1. orthorhombic VMnLi$_2$O$_4$F (Pnma, #62), element: Li: r²SCAN+U avg. E$_{bind}$ per Li atom 4.25 eV, average voltage for complete lithium deintercalation 4.25 V, volume change upon lithium uptake relative to the lithium-free structure 9.2 %, decomposition energy after full lithium extraction (negative if stable) 181 meV per atom, theoretical specific energy as a cathode material for lithium batteries 1123 Wh/kg